DFT results

Crystal  Symmetry  System  Theory  Substitution energy [eV]
MgB7  C2/m  O_B defect (site 1 of 5), 1 of 56 replaced  r2SCAN+D3(BJ)-ATM  1.5